Computed values

## 3-atom Ta nanocluster on the (101) face of α-cristobalite SiO2 carrying 2.4 Me3SiO groups/nm² and 2.4 OH groups/nm², unreacted with the surface
rev-vdW-DF2 results
remark: the same calculation in r2SCAN+rVV10 missed its lab check; may include a change of the surface itself; an atom lies within the surface; rests on an intact structure that is metastable against reacting with the surface; the flat form may be barely stable, or a saddle; the flat form isn't level
E_upright/heaped − E_flat: -0.27 eV